1. tetragonal La3PtTe2 [I4/mmm, No. 139]: DFT (PBEsol) computed Eg 0.00 eV
2. Mg4IrRh3 [R-3m], (10-10) surface, 3.8 Å film: optB88-vdW computed Eg 0.00 eV